Computed values

## amorphous 4:1:1 indium-gallium-zinc oxide, O atom (neighbours Ga at 1.79 Å (which has 4 O), In at 2.09 Å (5 O), In at 2.10 Å (6 O)), defect-free, quenched sample 2, 1 eV broadening, energy scale calibrated to ZnO's measured peak
LAK with a full core hole on r2SCAN geometries results
remark: such values missed their lab check; a learned potential made the glass
O K-edge onset energy (σ = 0.25 Mb): 532.11 eV
O K-edge absorption centroid position in the 528–548 eV window: 538.83 eV
photon energy of the 1st of 2 absorption maxima at the oxygen K edge: 534.0 eV
O K-edge NEXAFS peak energy (2nd peak out of 2): 544.2 eV